Q: What does HISS give for Pb4SbSe2Br in I4/mmm, #139?
A: The volume is 31.1 Å³/atom.

Task: estimate the GW (G0W0 from r²SCAN) result for HfRuAl2 in F-43m (on the lattice of TiRuAl2).
Answer: calculated Eg 0.29 eV

Task: estimate the HSE06+BSE result for Ga2MgSiO6 in R3, #146.
Answer: n_BSE(589 nm) 1.929

Q: What does PBEsol give for ZrHfCa2SbP3 in Pm, #6 (+1% equibiaxial strain in (001)) (remark: without LO-TO splitting)?
A: The ω_max(Γ) is 313 cm-1.

Q: What does r²SCAN+rVV10 give for BeSrSbH in P3m1, #156 (+3% [0001] uniaxial strain, lateral dimensions fixed)?
A: The calculated Eg is 1.65 eV.

Q: What does PBEsol give for Sr2GeO4 in I4/mmm, #139 (+1% equibiaxial strain in (001))?
A: The strain energy Es is 1.599 meV/atom and the mean in-plane stress σ∥ (positive = tensile) is 2.179 GPa.

Task: estimate the MACE-MPA-0 (machine-learned potential) result for TiS2 in Pca21, #29.
Answer: formation energy -1.10 eV per atom
When TiS2 (hexagonal, P-3m1) is measured, the formation enthalpy is -407.1 kJ/mol (298 K).

Q: What does AFQMC give for MgAs2O6 in C2/m?
A: The cohesive energy of the solid is 4.337 eV per atom.